Computed values

Task: estimate the DFT (r2SCAN) result for Ba2 In1 Pt2 (space group C2/c).
Answer: permittivity at 633 nm (ε1) -3.3 and permittivity at 633 nm (ε2) 17

Q: What does r2SCAN+rVV10 give for Al1 Cs1 P2 S4 Se3 (space group C2)?
A: The nearest neighbours (P–S) is 2.02 Å, the nearest neighbours (P–Se) is 2.19 Å, the nearest neighbours (Al–S) is 2.44 Å and the nearest neighbours (Cs–S) is 3.60 Å.

Q: What does r2SCAN+rVV10 give for Cl6 Cs2 Ga1 Np1 (space group Fm3̄m)?
A: The energy above hull is 110 meV/atom, the cohesive energy is 3.82 eV/atom, the density is 3.79 g/cm³ and the formation energy with spin-orbit coupling is -2.066 eV/atom.

Q: What does DFT (r2SCAN) give for Ag1 Cu3 Y2 (space group P4mm)?
A: The unscreened plasma energy of free electrons is 4.34 eV, the least unscreened plasma energy over polarisations is 3.49 eV, the lowest plasmon is 11.02 eV, the sunlight absorbed by an opaque piece is 48 %, the daylight through a 10 nm film is 27 % and the width of hyperbolic range is 0.00 eV.